First-principles data

DLPNO-CCSD(T)/CBS//B3LYP-D4 plus ωB97M-V/SMD solvation run on aqueous acid attack by H3O⁺ on cluster-modeled SiO2 (Si(OH)2F-OSiH3) with hydrolytic Si-O bond rupture, 1 further explicit water, etchant at 1 mol/L, associative path (remark: this method missed its lab check; with so few waters the separated reactants lie too high, so the etchant seems too reactive) finished: Gibbs energy of the reactant complex relative to the separated reactants (25 °C) = 26.0 kJ/mol, Gibbs energy of the intermediate relative to the separated reactants (adduct, 25 °C) = 77.9 kJ/mol, Gibbs energy of the product complex relative to the separated reactants (25 °C) = 49.9 kJ/mol
rev-vdW-DF2//r²SCAN+rVV10 run on SiH3(OH) adsorbed on hydroxylated α-Al2O3(0001), with 15.3 bridging OH per nm², coverage 0.73 per nm², intact (remark: not checked against measurements) finished: adsorption energy (negative if bound) = -0.79 eV
CCSD(T)//ωB97X-D3(BJ) run on gas-phase dissociation Et2S → CH3CH2SCH2 + CH3, parent molecule: diethyl sulfide (remark: not checked against measurements) finished: bond dissociation energy at 0 K = 3.44 eV
rev-vdW-DF2 run on SiF2(CH3)2(ads) → SiF(CH3)2(ads) + F(ads) on the Mo(110) surface (remark: not checked against measurements) finished: reaction energy (each species adsorbed separately) = -0.55 eV
r²SCAN+rVV10 run on substrate-free HfO2 film 6 cation layers thick, cut parallel to the (100) plane of the monoclinic P21/c crystal, with 2 H2O taken up on each face per 27 Å² cell (remark: not checked against measurements; sensitive to the arrangement of H) finished: magnitude of the difference between its faces' vacuum levels = 0.00 eV, change in ionisation energy from the bare film (from the bulk band edge, mean of both faces) = -0.78 eV
transition-state theory on r²SCAN+rVV10 run on bare WC(0001), ending in W, MoCl5 adsorbed on a full inhibitor layer of aniline (bound by aniline → C6H6N* + ½ H2; 3.4 per nm²), less one molecule per cell,, 0.88 nm² cell, gas at 10 Pa (remark: not checked against measurements; with estimated vibrations) finished: log10 of the equilibrium fractional coverage by the intact molecule, ignoring reactions (400 °C) = 0.0
r²SCAN+rVV10 run on one Ag atom on free-standing monolayer h-BN with a divacancy (remark: not checked against measurements; leaving the opening costs more) finished: barrier to pass through the sheet from where it lands = 0.11 eV
HSE06 on r²SCAN geometries run on amorphous InGaZnO4 (cooled at 270 K/ps), In atom (bonded to 6 O; 3.06 Å from the defect) at an O vacancy holding one H (charge +1; as H on metal; the missing O was bonded to 1 In, 1 Ga and 1 Zn; nearest metals Ga at 2.0 Å, In at 2.1 Å, Zn at 2.7 Å, In at 3.1 Å and Ga at 3.4 Å) (remark: such values missed their lab check, which had only other elements; a learned potential made the glass) finished: quadrupole coupling C_Q of ¹¹⁵In = 177 MHz
rev-vdW-DF2 with HSE06 band edges run on beta-Si3N4 [P63/m], interstitial P, with the pure elements as reservoirs (remark: a lower state may be missing; not checked against measurements) finished: formation energy with Fermi level in mid gap = 5.45 eV, most stable charge with Fermi level in mid gap = 0.00 e
r²SCAN run on L1₁-ordered PtCu finished: lattice constant a (hexagonal axes) = 2.718 Å, lattice constant c (hexagonal axes) = 12.769 Å
PBEsol + Boltzmann transport with a constant mean free path run on La2Rh7 [R-3m, No. 166], r2SCAN structure (remark: the same calculation in r2SCAN missed its lab check; so anisotropic that a polycrystal's value can lie far from the mean) finished: ordinary weak-field Hall coefficient at 295 K (negative if electron-like) (field along a) = 0.325 ×10⁻¹⁰ m³/C, ordinary weak-field Hall coefficient at 295 K (negative if electron-like) (field along c) = 1.98 ×10⁻¹⁰ m³/C, ordinary weak-field Hall coefficient at 295 K (negative if electron-like) (averaged over directions) = 0.878 ×10⁻¹⁰ m³/C
RPBE//r²SCAN+rVV10 run on Cl-covered Si(001)-2×1 with rebonded SB steps, reaction Ge2H6(g) + Cl* → GeH3* + GeH3Cl(g) (exchange with a surface group; the two bonds swap partners) at a surface Si atom that is rebonded to a step, 4.73 nm² cell (remark: not checked against measurements) finished: adsorption energy before reaction (negative if bound) = 0.29 eV, reaction energy (from the separated reactants to the separated products, at the best site found) = 0.22 eV
LC-ωPBE-D3(BJ)/SMD//B3LYP-D4 run on aqueous cleavage of the Si-O bond of Si(OH)3-OAl(OH)3⁻ (a cluster model of a silicate of Al) by HF, 3 further explicit waters, etchant at 1 mol/L, associative path (remark: this method missed its lab check; the metal has fewer neighbors than in many solids, so may react far more easily than its film; the metal may hold too few waters; forms with a further bridge, which can be much lower, were left out) finished: Gibbs energy barrier at 25 °C (largest rise from the reactants or any minimum reached first) = 59.9 kJ/mol, log10 of the Eyring rate per bond in s⁻¹ (25 °C, 1 mol/L of etchant) = 2.3
PBEsol on r²SCAN+rVV10 geometries run on Ruddlesden-Popper phase Sr2TiO4 with 1 Hf substituted for Ti in a cell of 4 formula units, stress-free, space group P4/m, the ideal Ruddlesden-Popper cell's axes a ≤ b (remark: this method missed its lab check) finished: optical permittivity along a = 4.84, optical permittivity along b = 4.84, optical permittivity along c = 4.65
ωB97M-V/C-PCM//B3LYP-D4 run on GeH(SiH3)F-SiH3 + HO2⁻ reaction in aqueous solution (Ge–Si bond oxidation, SiGe cluster model), 3 further explicit waters, etchant at 1 mol/L, an alternative to the lowest path found, multistep oxidation (remark: this method missed its lab check; ωB97M-V's barriers for Ge and SiGe are far above those from measured etch rates) finished: Gibbs energy barrier at 25 °C (largest rise from the reactants or any minimum reached first) = 34.3 kJ/mol
ωB97M-V/SMD//B3LYP-D4 run on the second transition state in the aqueous cleavage of the Si-N bond of SiH2(NH2)-NHSiH3 (a cluster model of hydrogen-rich nitride or polysilazane) by HF with H3O⁺, 3 further explicit waters, etchant at 1 mol/L, its parts already together, associative path; at this point: 4 H transfers finished: Si-N Wiberg bond order (bond to the leaving group) = 0.64, intrinsic atomic orbital charge on the central Si = 1.25 e, intrinsic atomic orbital charge on the leaving N = -1.01 e
harmonic transition-state theory on optB88-vdW//rev-vdW-DF2 run on RhH_ad → Rh_ad + H_ad on RhAl (110) (Al/Rh termination) (remark: the same calculation in rev-vdW-DF2 missed its lab check on barriers) finished: log10 of the forward rate constant in s⁻¹ (200 °C) = 11.6, log10 of the forward rate constant in s⁻¹ (300 °C) = 11.9, log10 of the forward rate constant in s⁻¹ (400 °C) = 12.1, log10 of the backward rate constant in s⁻¹ (300 °C, per site at unit coverages) = 12.0
DD-RSH-CAM run on monoclinic arsenic telluride, interstitial Ru atom (Ru_i) (remark: a lower state may be missing; spin-orbit coupling matters here, and is left out; less sure for a partly filled d or f shell; this method missed its lab check) finished: transition level above valence band (+2/0) = 0.34 eV, transition level below conduction band (+2/0) = 0.26 eV
scalar-relativistic MP2 run on an isolated pair of neutral Al and Cr atoms, lowest electronic state found, classical scattering by the repulsive part of the potential, by centre-of-mass energy (remark: not checked against measurements; less sure, as one determinant describes the pair poorly) finished: momentum-transfer cross section (at 100 eV) = 3.03 Å², momentum-transfer cross section (at 300 eV) = 1.74 Å², momentum-transfer cross section (at 1000 eV) = 0.781 Å², momentum-transfer cross section (at 3000 eV) = 0.353 Å²
r²SCAN on r²SCAN+rVV10 geometries run on amorphous MgSiO3 network, reaction Si-O + H2O → Si-OH + H-O of one molecule with one Si-O bond, at one 1.61 Å bond picked as typical, with the attacked Si bonded to 4 O, and the leaving O to 1 Si and 3 Mg at angles of 82°, 99° and 113° to the bond (remark: barely checked against measurements; a learned potential made the glass; other bonds change too; probably about 0.2 eV too low, to judge by coupled cluster on molecules; the search is unsure in glasses with a metal; includes the molecule's move from another atom, where it may react more easily; the attacked bond doesn't fully break) finished: activation barrier (from the molecule's lowest state beside the bond) = 1.41 eV
PBEsol run on polar orthorhombic (Pca21) Hf0.5Zr0.5O2 with Sr on 3.12% of the cation sites and compensating vacancies on 1.56% of the O sites, stress-free, one quasi-random Zr16Hf15SrO63 cell (remark: not checked against measurements) finished: Hill bulk modulus = 204 GPa, Hill shear modulus = 101 GPa
r²SCAN run on a-InGaZnO (In:Ga:Zn = 10:1:1), In atom (bonded to 5 O; to 6 O without the defect; 2.63 Å from the defect) at an O vacancy (charge +2; the missing O was bonded to 3 In and 1 Zn; nearest metals In at 2.5 Å, In at 2.5 Å, In at 2.6 Å, Zn at 2.7 Å and In at 3.3 Å) (remark: such values missed their lab check, which had only other elements; a learned potential made the glass) finished: quadrupole coupling C_Q of ¹¹⁵In = 265 MHz, field-gradient asymmetry η = 0.48
r²SCAN+rVV10 + SOC run on C_S in free-standing monolayer 2H-MoS2 (remark: such values missed their lab check) finished: transition level above valence band (0/-1) = 1.25 eV, transition level below conduction band (0/-1) = 0.48 eV, transition level relative to the vacuum level (0/-1) = -4.87 eV
r²SCAN run on H guest atom in an interstitial hole of the asymmetric 70° (10 -6 -4 1)/(8 -6 -2 -9) grain boundary of A3 (hcp) Ru, site ranked 36 of 112 from the most stable by a learned potential, 0.99 solute atoms per nm² (remark: not checked against measurements) finished: segregation energy from its most stable site in bulk Ru (negative if bound) = -0.01 eV
PBEsol ΔSCF on r²SCAN+rVV10 geometries run on (101)-oriented α-cristobalite SiO2 with a single-silanol surface concentration of 4.9 × 10¹⁴ cm⁻², C atom (in C6H20HfN3O3Zr; bonded to 3 H and N; one of 6 alike) of the adsorbed product of the step Hf-O-H* + Zr(NMe2)4 → Hf-O-Zr(NMe2)3* + HNMe2 (earlier: HfCl4 binds at O-H and loses Cl as HCl, then H2O replaces the grafted group's Cl with OH, releasing HCl (three times)), coverage 0.61 per nm² (remark: its lab check passed, but had no case like this; the product may have lower forms) finished: core-level C 1s binding energy (from the vacuum level of the adsorbate-free surface, calibrated to one measured line) = 290.71 eV
r²SCAN on r²SCAN+rVV10 geometries run on bare CoSi2(111), ending in a Si-Co-Si trilayer, surface Si atom (bonded to 3 Co and 2 Si, and to Cl of the adsorbate; level with the adsorbate-free surface's top heavy atom) beside reacted SiMeCl3 (split into CH3Cl2Si (on Co and Si) and Cl (on Co and Si)), coverage 0.91 per nm² (remark: other products may be lower) finished: Bader charge of Si (ground state) = 0.79 e, Bader charge of Si (with the core hole, counting its charge) = -0.14 e
PW6B95-D3(BJ)//ωB97X-D3(BJ) run on product complex of the gas-phase ligand exchange Ir(acac)(CO)2 + SiH2I2 → IrI(CO)2 + SiH2IOC(CH3)(CHC(CH3)(O)), singlet; acac: acetylacetonate (remark: not checked against measurements) finished: enthalpy at 298 K relative to the separated reactants = -95.1 kJ/mol
optB88-vdW//rev-vdW-DF2 run on Al(CH3CH(CH2)CH3)Cl on the Al/Sc-terminated Al3Sc(111) surface (remark: the same calculation in rev-vdW-DF2 missed its lab check) finished: formation energy (against Al(s), CH4(g), HCl(g) and H2(g)) = -0.21 eV
r²SCAN+rVV10 run on yttrium replacing zirconium paired with a vacancy of oxygen at the 180-degree domain wall on (010) in polar orthorhombic (Pca21) ZrO2, with the tetragonal pattern reversed and the polar layers in register, which is locally Pbca, charge +1, defect at (0, 0, 0) and (0.25, -0.25, 0.25) of the non-polar parent's cell, 3-fold O site, one defect per 54 Å² of wall, wall moving with oxygen crossing the cation plane (remark: not checked against measurements; the defect's form is only metastable; uncorrected for its images' field, which can attract the wall) finished: barrier for the wall to step through the defect (easier direction) = 0.819 eV, barrier for the wall to step through the defect (harder direction) = 0.901 eV, highest overall climb for the wall to pass the defect (easier direction) = 0.882 eV, highest overall climb for the wall to pass the defect (harder direction) = 0.901 eV
rev-vdW-DF2//r²SCAN+rVV10 run on bare TiO2 anatase (101), reaction Ti* + MoF6(g) → [1 Mo in Ti's place, with 2 F adsorbed]* + TiF4(g) at a top Ti atom (originally bonded to 5 O), 1.55 nm² cell (remark: not checked against measurements) finished: reaction energy of the conversion = -1.96 eV
PBEsol run on Ba-doped rutile TiO2 with 1 Ba replacing Ti and 2 interstitial H per 16 formula units, lowest arrangement found, stress-free, space group P1, the ideal rutile cell's axes a ≤ b (remark: not checked against measurements; the rutile cell is partly reconstructed; the rutile cell can't hold a distortion that may lower it; undoped rutile TiO2 comes out much too soft; includes local shifts around the defects) finished: mean polar displacement of Ti along a = 0.084 Å, mean polar displacement of Ti along b = 0.064 Å, mean polar displacement of Ti along c = 0.032 Å
binary-encounter-Bethe (BEB) theory on Hartree-Fock orbitals with an ωB97M-V threshold run on gaseous AlPhCl2, name: dichloro(phenyl)aluminium (remark: not checked against measurements) finished: total electron-impact ionization cross section at 70 eV = 20.6 Å², total electron-impact ionization cross section at 100 eV = 19.9 Å², total electron-impact ionization cross section at 200 eV = 15.5 Å², total electron-impact ionization cross section at 500 eV = 8.99 Å², total electron-impact ionization cross section at 1000 eV = 5.42 Å²